{"compound": "α-cristobalite SiO2(101) terminated by 4.9 non-geminal single silanol groups per nm²", "system": "reaction O-Mn(C5H5)* + HCOOH → O-Mn(O2CH)* + CpH (co-reactant's ligand exchange; following O-H* + MnCp2 → O-Mn(C5H5)* + CpH; the grafted Mn is bonded to one O and one OH of the surface), 1.63 nm² cell", "method": "RPBE//r²SCAN+rVV10", "remark": "not checked against measurements; the reference surface isn't in its lowest form; the reference surface relaxed to a lower form; the surface rearranged as it relaxed", "E_ads before reaction (negative = bound) [eV]": -0.23, "reaction energy ΔE, separated reactants → separated products [eV]": -0.55, "overall reaction energy at the best site found, separated reactants to separated products [eV]": -0.62, "reaction energy excluding product desorption (separated reactants to adsorbed products) [eV]": -0.56, "E_des (product) [eV]": 0.00}
{"compound": "β-Si3N4(0001) with 6.0 surface NH2 and 6.0 surface NH species per square nanometre", "system": "reaction Hf-N-H* + TiCl4 → Hf-N-TiCl3* + HCl (next cycle's ligand exchange; following N-H* + HfCl4 → N-HfCl3* + HCl and then N-HfCl3* + NH3 → N-HfCl2(NH2)* + HCl and then N-HfCl2(NH2)* + NH3 → N-HfCl(NH2)2* + HCl and then N-HfCl(NH2)2* + NH3 → N-Hf(NH2)3* + HCl; the grafted Hf is bonded to one N and two NH2 of the surface), 1.50 nm² cell", "method": "RPBE//r²SCAN+rVV10", "remark": "not checked against measurements", "E_ads before reaction (negative = bound) [eV]": -0.63, "reaction energy ΔE, separated reactants → separated products [eV]": 0.03, "overall reaction energy at the best site found, separated reactants to separated products [eV]": 0.15, "reaction energy excluding product desorption (separated reactants to adsorbed products) [eV]": -0.70, "E_des (product) [eV]": 0.72}
{"compound": "Ge(110) surface covered with adsorbed hydrogen", "system": "reaction CH3(g) + H* → CH4(g) (abstraction by a radical) at a surface Ge atom, 1.36 nm² cell", "method": "HSE06-D3(BJ)//r²SCAN+rVV10 with a CCSD(T) cluster correction", "remark": "not checked against measurements", "E_ads before reaction (negative = bound) [eV]": -0.12, "reaction energy ΔE, separated reactants → separated products [eV]": -1.54, "reaction energy excluding product desorption (separated reactants to adsorbed products) [eV]": -1.65, "E_des (product) [eV]": 0.11}